DFT results

Formula & System & Method & Remark & Result \\
\hline
hydroxylated α-cristobalite SiO2(101) (single silanols, 4.9 OH/nm²) & band of the bend of OH bonded to Si (2 modes per cell) at the reacting site before the step O-HfCl3* + H2O → O-HfCl2(OH)* + HCl (earlier: HfCl4 binds at O-H and loses Cl as HCl), 1.6 nm² cell & rev-vdW-DF2 & not checked against measurements; less sure, as it couples to atoms that were held & absolute IR intensity A per cell (E-field perpendicular to the surface) 74 km/mol \\
fully passivated Si(100)-2×1 with one OH on each dimer atom along one side of the row and one H on each along the other & band of the bend of OH bonded to Si (2 modes per cell) at the reacting site before the step O-H* + MoO2Cl2 → O-MoO2Cl* + HCl, 1.2 nm² cell & r²SCAN+rVV10 & not checked against measurements; this method's intensities are noisy on Si and Ge, and weak ones by twofold or more & absolute IR intensity A per cell (E-field perpendicular to the surface) 73 km/mol \\
fully passivated Ge(100)-2×1 with one OH on each dimer atom along one side of the row and one H on each along the other & band of the antisymmetric deformation of CH3 bonded to C (mixed with the scissor of CH2 bonded to C and N; 6 modes per cell) at the reacting site after the step O-H* + Hf(NEtMe)4 → O-Hf(NEtMe)3* + HNEtMe, 1.3 nm² cell & DFT (PBEsol) & not checked against measurements; the product may have lower forms; rough, from few k-points & total in-plane IR intensity per cell (both components added) 50 km/mol \\
hydroxylated α-Al2O3(0001) slab bearing 15.3 bridging OH per square nanometer of surface & band of the bend of OH bonded to two Al (the 3rd highest in wavenumber of 4 such; 2 modes per cell) at the reacting site after the step O-H* + MoOCl4 → O-MoOCl3* + HCl, 1.4 nm² cell & r²SCAN+rVV10 & not checked against measurements; the product may have lower forms; less sure, as it couples to atoms that were held & absolute IR intensity A per cell (E-field perpendicular to the surface) 37 km/mol \\
(0001)-oriented β-Si3N4 with 6.0 NH2 and 6.0 NH surface species per nm² & band of the Si-N stretch of NH2 bonded to Hf and Si (mixed with the motion of the slab's own bonds; one mode per cell) at the reacting site after the step N-H* + Hf(NMe2)4 → N-Hf(NMe2)3* + HNMe2, 1.5 nm² cell & DFT (PBEsol) & not checked against measurements; the product may have lower forms & absolute IR intensity A per cell (E-field perpendicular to the surface) 70 km/mol \\